DFT-PBEsol predicts that ordered Ta<sub>0.5</sub>Nb<sub>0.5</sub>C (P4/mmm, #123) has an energy of formation of -0.66 eV/atom.